Ti3N2 (space group R-3c) by r²SCAN -> calculated band gap Eg 0.00 eV
GaInSe₂ (space group P3m1) by an optimally tuned hybrid with spin-orbit coupling -> calculated band gap Eg 1.28 eV